Calculated properties

Formula  Space group  System  Theory  Calculated E_g [eV]
ErRu2GaC  Cmcm  -  HSE06  0.00
C12H14N2O2Se4  P2_1/c  in the unit cell of C12H14N2O2S4  HSE06+D3  1.71
Ag2CdSnSTe3  Cc  -  HISS  1.00
orthorhombic CaVO3  -  at 2 GPa  PBEsol  0.00